DFT results

With r2SCAN, we obtain for Cd2 Hg1 Mg1 Te6 Zn2 in No. 8 a hole mass (harmonic mean over directions) of 0.272 m_e and an energy of mixing from Mg3Cd2HgTe6 and Zn3Cd2HgTe6 in the Cm structure of 4.405 meV/atom.
With r2SCAN, we obtain for As1 Ga6 P5 in No. 157 a hole mass (harmonic mean over directions) of 0.262 m_e.
Calculations on Be3 S2 Te2 Zn1 in No. 35 with WC yield a hole mass (harmonic mean over directions) of 0.322 m_e and an energy of mixing from Be3ZnTe4 and Be3ZnS4 in the P-43m structure of 89.09 meV/atom.
With HSE06, we obtain for Ag1 Fr4 Na3 S4 in No. 12 a hole mass (harmonic mean over directions) of 1.247 m_e.
Calculations on Br2 Cl1 In2 K1 in No. 139 with optB86b-vdW yield a hole mass (harmonic mean over directions) of 0.328 m_e.
Calculations on Fr2 H2 Pt1 in No. 139 with PBEsol (remark: doubtful) yield a hole mass (harmonic mean over directions) of 0.960 m_e.
Calculations on Ge2 O8 Si1 Sn1 in No. 10 with vdW-DF3-opt1 yield a hole mass (harmonic mean over directions) of 1.469 m_e.
Calculations on bulk Janus 2H-MoSSe with r2SCAN+D3(BJ) yield a hole mass (harmonic mean over directions) of 0.799 m_e.
Calculations on Mg2ZnHgSe2Te2 in Amm2 with LDA yield a hole mass (harmonic mean over directions) of 0.212 m_e.
Calculations on Ag2 I4 Te1 in No. 87 with SCAN+rVV10 (remark: doubtful) yield a hole mass (harmonic mean over directions) of 2.753 m_e.
With OFR2, we obtain for Be1 Ge1 N2 in No. 122 a hole mass (harmonic mean over directions) of 0.544 m_e.
Calculations on Br1 H1 S1 Zr1 in No. 160 with rev-vdW-DF2 yield a hole mass (harmonic mean over directions) of 1.062 m_e.
With mTASK, we obtain for Al2 As1 P1 in No. 29 a hole mass (harmonic mean over directions) of 0.404 m_e.
With r2SCAN+rVV10, we obtain for a sheet of MgTeMoO6 in P21212 (1 layer) a hole mass (harmonic mean over directions) of 2.811 m_e.
Calculations on Ag1 Sc1 Sr1 Te3 in No. 63 with PBEsol (remark: doubtful: the gap is so narrow that the bands may be inverted) yield a hole mass (harmonic mean over directions) of 0.234 m_e.
Calculations on Li2ReBr6 in P-31m with rVV10 (remark: not the ground state; doubtful) yield a hole mass (harmonic mean over directions) of 1.463 m_e.
Calculations on Sc1 Se2 in No. 2 with SCAN+rVV10 yield a hole mass (harmonic mean over directions) of 0.442 m_e.
Calculations on Ca1 Cr2 O8 Sr1 in No. 119 with r2SCAN (remark: doubtful) yield a hole mass (harmonic mean over directions) of 4.945 m_e.
Calculations on Br5 In1 K4 in No. 87 with PBEsol+D3 yield a hole mass (harmonic mean over directions) of 0.777 m_e.
With r2SCAN+D3(BJ), we obtain for Sn1 Te4 Zr1 in No. 36 a hole mass (harmonic mean over directions) of 0.421 m_e.
With PBEsol, we obtain for I4 In2 Rb1 Tl1 in No. 10 (remark: doubtful) a hole mass (harmonic mean over directions) of 0.296 m_e.
Calculations on Cd4 Hg2 Mg1 Te8 Zn1 in No. 1 with AM05 yield a hole mass (harmonic mean over directions) of 0.139 m_e.
Calculations on AgZnAlTe3 in P1 with PBEsol (remark: doubtful) yield a hole mass (harmonic mean over directions) of 0.601 m_e.
Calculations on Pb2Sn2Se3Te in Amm2 with r2SCAN yield a hole mass (harmonic mean over directions) of 0.112 m_e.